Formula	Space group	System	Functional	Calculated electronic band gap [eV]	measured
cubic CdTe	-	-	rev-vdW-DF2	0.48	band gap = 1.49 eV (300 K)
AgBiNCl	R3m	at 2 GPa	HSE06@PBE	1.35	-